HSE06@PBE run on SnS₂, 2D form, parallel-stacked bilayer, S on top of S finished: ionization potential (IP) = 7.3 eV